Simulation summary

a single substitutional Al impurity in the surface plane of Mo(100) was studied in RPBE on rescaled rev-vdW-DF2 geometries (remark: the same calculation in rev-vdW-DF2 missed its lab check on pure metals), where its substitution energy (Al taken from solid Al, Mo returned to solid Mo) equals -1.49 eV and its segregation energy (from the like site 4.6 Å deep, negative if this site is favored) equals -1.36 eV.
the splitting of the silicon model compound Si(SiH3)2(OH)-SiH3 at the Si-Si bond by HCl in water (direct mechanism with no adduct intermediate, 3 additional explicit waters, preformed etchant complex at 1 mol/L) was studied in DLPNO-CCSD(T)/CBS//B3LYP-D4 plus ωB97M-V/SMD solvation (remark: this method missed its lab check), where its Gibbs energy barrier at 25 °C (largest rise from the reactants or any minimum reached first) equals 128.6 kJ/mol and its log10 of the Eyring rate per bond in s⁻¹ (25 °C, 1 mol/L of preassociated etchant) equals -9.7.
Within ωB97M-V without VV10//ωB97X-D3(BJ), gaseous SiH(CF3) (name: hydrido(trifluoromethyl)silicon) is found to have a dipole moment of 2.18 D.
Within r2SCAN+rVV10 + harmonic transition-state theory on rescaled r2SCAN geometries and vibrations, interstitial O (O_i) diffusion in Ti2AlC (titanium aluminum carbide) in P6_3/mmc, #194 (fastest diffusion direction, in the (001) plane, p(H2O) = p(H2) = 1 bar, assuming a dilute solution and no compound formation) (remark: not checked against measurements; one saddle of the network is mostly a move of host atoms, with an assumed prefactor; reaching this path from the most stable site may cost more; beyond the dilute limit, so only a formal value) is found to have a log10 of the permeability in atoms/(m s) (100 °C) of 25.9, a log10 of the permeability in atoms/(m s) (400 °C) of 23.5 and a log10 of the permeability in atoms/(m s) (800 °C) of 22.5.